Crystal & Symmetry & Case & Method & Remark & Electron effective mass m* [m_0] & expt. \\
\hline
C10H4Cl2N4S4 & P21/c & - & HISS & - & 1.28 & - \\
wurtzite CdSe & P63mc & +6.75% shear strain between [11-20] and [0001] & DFT (LDA) & - & 0.05 & unstrained CdSe (P63mc): electron mass = 0.13 m_e (mean value) \\
alpha-magnesium sesquicarbide & - & - & LMBJ & - & 0.52 & - \\
C6H10S2 & P21/c & +0.75% biaxial strain in the (001) plane & HSE06+D3 & - & 0.86 & - \\
1T-SnSe2 & P-3m1 & +1.5% biaxial strain in the (10-10) plane, other dimensions held & r2SCAN+D3(BJ) & - & 0.35 & unstrained SnSe2 (trigonal, P-3m1): electron mass = 2.9 m_e (density-of-states) \\
Al4GaSb5 & I-4 & - & DFT (LDA) & doubtful & 0.29 & - \\
C5FeO5 & C2/c & at 2 GPa & TASK & - & 3.71 & - \\
C4H6N2O4 & P-1 & at 1 GPa & r2SCAN+D3(BJ) & doubtful & 5.04 & - \\
C28H26Ge2 & P-1 & - & PBEsol+D3(BJ) & - & 3.25 & - \\
silica & P6322 & -0.8% uniaxial strain along [0001] & DFT-HSE06 & - & 0.58 & SiO2 (amorphous): electron mass = 0.5 m_e (film, tunnelling effective mass, thermally grown thin oxide, Fowler-Nordheim tunnelling) \\
Ga4BP5 & R3m & at 6 GPa & DFT-r2SCAN & - & 0.25 & - \\
ScHTeSe & Cmc21 & - & r2SCAN+rVV10 & - & 0.67 & - \\
C4H5Cl3O3 & P-1 & at 6 GPa & rVV10 & - & 2.01 & - \\
Al5P2AsSb2 & P1 & - & DFT-r2SCAN & - & 0.33 & - \\
Mg3Ga2O6 & R3m & - & r2SCAN+rVV10 & - & 0.31 & - \\
ytterbium oxyselenide & P-3m1 & at 3 GPa & DFT-PBEsol & doubtful & 0.41 & - \\
C9H8BrNO2 & P-1 & at 8 GPa & HSE06+D3 & doubtful & 2.86 & - \\
Pb2ZnS2Se & Cmc21 & on the lattice of Cd2ZnS2Se & DFT-r2SCAN & doubtful & 0.30 & - \\
C3H3N7S3 & P-1 & - & r2SCAN+D3(BJ) & doubtful & 1.46 & - \\
GeAsSe & Pnna & +1.5% biaxial strain in the (001) plane & rev-vdW-DF2 & - & 0.29 & - \\
SnGe5N8 & F-43m & on the lattice of SnSi5N8 & DFT-HSE06 & - & 0.38 & - \\
monoclinic aluminum niobate & C2/m & +1.6% uniaxial strain along [010], other dimensions held & AM05 & doubtful & 1.26 & - \\
Sc3Ga2Al2N7 & R3m & +2.4% uniaxial strain along [11-20], other dimensions held & DFT-PBEsol & doubtful & 0.38 & - \\
carbon dioxide-I & - & - & HSE06+D3 & - & 0.71 & - \\
zinc blende indium phosphide & - & +6.75% shear strain between [001] and [110] & DFT-r2SCAN & - & 0.07 & unstrained InP (zincblende, F-43m): electron mass = 0.08 m_e (298 K) \\
36H-silicon carbide & - & +4.5% uniaxial strain along [0001], other dimensions held & r2SCAN+D4 & - & 0.57 & unstrained SiC (phase not stated): electron mass = 0.6 m_e (mean value) \\
NaLaIn2I6 & R3 & - & vdW-DF-C09 & doubtful: it relaxed to a cell whose proportions differ from the given one's by over 8% & 1.66 & - \\
CaMgPH & R-3m & -1% biaxial strain in the (0001) plane & DFT-PBEsol & - & 0.50 & - \\
Sc2SeTe2 & R3m & - & r2SCAN+rVV10 & - & 0.55 & - \\
C7H6N4Te & P-1 & - & DFT (LDA) & - & 5.06 & - \\
Zn2HgSe3 & P1 & on the lattice of Zn2HgS3 & DFT (LDA) & - & 0.19 & - \\
TiP2O6F2 & P-3 & - & r2SCAN+D3(BJ) & doubtful & 2.44 & - \\